| Compound | Space group | Case | Functional | Result |
|---|---|---|---|---|
| beta-gallium sesquioxide | - | titanium-for-gallium substitution (TiGa), charge 0, spin 1/2, on the Ga site with 6 O at a mean 2.00 Å, about Cs symmetry, nucleus: Ga with 4 O at 1.83 to 1.86 Å, 3.45 Å from the atom with the most spin, mean of 2 alike | HSE06 hybrid DFT | ⁶⁹Ga quadrupole coupling constant 14.7 MHz; η$_Q$ 0.84; site spin magnetisation (Voronoi-cell integration) 0.001 electrons |
| wurtzite gallium mononitride | P6$_3$mc | palladium-for-gallium substitution (PdGa), charge 0, spin 3/2, about C3v symmetry, nucleus: Ga with 4 N at 1.94 to 1.95 Å, 3.21 Å from the atom with the most spin, mean of 3 alike | r²SCAN on HSE06 geometries | ⁶⁹Ga quadrupole coupling constant 3.98 MHz; site spin magnetisation (Voronoi-cell integration) 0.004 electrons |
| InGaZnO4 | P2/m | Tc on Ga's site, Ga and Zn ordered in rows, charge +1, spin 3/2, about Cs symmetry, nucleus: Ga with 4 O at 1.88 to 1.91 Å, 3.2 Å from the atom with the most spin | PBEsol on HSE06 geometries | ⁶⁹Ga quadrupole coupling constant -9.35 MHz; site spin magnetisation (Voronoi-cell integration) 0.013 electrons |